DFT results

compound & space group & theory & ΔE$_{mix}$ vs. P63/mmc Zr$_2$S and P63/mmc Zr$_2$Se [meV/atom] \\
\hline
Zr4SeS & C2/m & DFT-PBEsol & 11.27 \\